First-principles data

- [TaOF5]²⁻ dianion in the aqueous phase, singlet octahedral complex: B3LYP-D4/C-PCM with 12 explicit outer waters average tantalum–fluorine bond length 1.996 Å, d_avg(Ta=O) 1.794 Å, total number of HBs donated to the outer solvating waters 0.00, number of HOH···solute hydrogen bonds from the outer waters 7